{"compound": "clean (0001) facet of Ru", "system": "reaction [C2H5S]* + Hf(NMe2)4 → NMe2* + [C2H5S]Hf(NMe2)3 (Hf(NMe2)4 = tetrakis(dimethylamido)hafnium) at a full inhibitor layer of diethyl disulfide (bound by Et2S2 → 2 C2H5S*; 2.5 per nm²), less one molecule per cell,, 1.57 nm² cell", "method": "r2SCAN+rVV10", "remark": "not checked against measurements; an unconfirmed saddle", "transition-state energy (relative to the separated reactants) [eV]": -0.32, "activation barrier (from the adsorbed state) [eV]": 1.10}
{"compound": "clean (110) facet of W", "system": "reaction C6H6N* + NH3 → aniline + NH2* at a full inhibitor layer of aniline (bound by aniline → C6H6N* + ½ H2; 2.7 per nm²), 1.48 nm² cell", "method": "RPBE//r2SCAN+rVV10", "remark": "r2SCAN+rVV10 missed its lab check on layers' densities and losses", "transition-state energy (relative to the separated reactants) [eV]": 1.00, "reaction energy (from the separated reactants to the adsorbed products) [eV]": 0.96, "reaction energy (from the separated reactants to the separated products) [eV]": -0.38, "desorption energy of the gaseous product [eV]": -1.34}
{"compound": "pristine TiN(100)", "system": "reaction Ru(tmm)(CO)3 → Ru(tmm)(CO)2* + CO* (Ru(tmm)(CO)3 = tricarbonyl(trimethylenemethane)ruthenium) at a full inhibitor layer of benzoic acid (bound by PhCOOH → C7H5O2* + ½ H2; 5.6 per nm²), 1.78 nm² cell", "method": "r2SCAN+rVV10", "remark": "not checked against measurements; a surface atom is drawn up, over an unknown barrier; from a constrained structure, not a true saddle", "transition-state energy (relative to the separated reactants) [eV]": 6.44, "activation barrier (from the adsorbed state) [eV]": 6.87, "shift of the transition-state energy by the inhibitor (inhibited less uninhibited surface, each at its best site) [eV]": 7.21}
{"compound": "a-SiO₂ (4.1 OH/nm²)", "system": "reaction O-[C3H9Si]* + SiH2I2 → O-SiH2I* + [C3H9Si]I at a full inhibitor layer of (dimethylamino)trimethylsilane (bound by SiMe3(NMe2) + H* → SiC3H9* + C2H7N; 2.8 per nm²), less one molecule per cell,, 1.45 nm² cell", "method": "HSE06-D3(BJ)//r2SCAN+rVV10", "remark": "not checked against measurements; one patch of a glass that a learned potential made; the slab has a lower form", "transition-state energy (relative to the separated reactants) [eV]": 1.72, "activation barrier (from the adsorbed state) [eV]": 2.42, "reaction energy (from the separated reactants to the adsorbed products) [eV]": -0.34, "reaction energy (from the separated reactants to the separated products) [eV]": 0.02}
{"compound": "clean (111) facet of Cu", "system": "reaction Ru(EtCp)2 → Ru(EtCp)* + EtCp* (Ru(EtCp)2 = bis(ethylcyclopentadienyl)ruthenium) at a full inhibitor layer of octylphosphonic acid (bound by OctPO3H2 → PC8H18O3* + ½ H2; 5.4 per nm²), less one molecule per cell,, 1.48 nm² cell", "method": "rev-vdW-DF2//r2SCAN+rVV10", "remark": "not checked against measurements; a surface atom is drawn up, over an unknown barrier; an inhibitor lifts off the surface, over an unknown barrier; from a constrained structure, not a true saddle; includes a rearrangement of the surface; the inhibitors move aside, over an unknown barrier; the reference layer relaxed to a lower form", "transition-state energy (relative to the separated reactants) [eV]": 4.34, "activation barrier (from the adsorbed state) [eV]": 4.76}
{"compound": "a-HfO₂ (6.7 OH/nm²)", "system": "reaction O-H* + Hf(NMe2)4 → O-Hf(NMe2)3* + HNMe2 (Hf(NMe2)4 = tetrakis(dimethylamido)hafnium) at a full inhibitor layer of HCOOH (bound by HCOOH + OH* → CHO2* + H2O; 6.7 per nm²), less one molecule per cell,, 1.19 nm² cell", "method": "ωB97M-V//r2SCAN+rVV10", "remark": "not checked against measurements; a lower path may exist; an unconfirmed saddle; one patch of a glass that a learned potential made; other bonds change too; the inhibitors move aside, over an unknown barrier", "transition-state energy (relative to the separated reactants) [eV]": -1.19, "activation barrier (from the adsorbed state) [eV]": 0.18}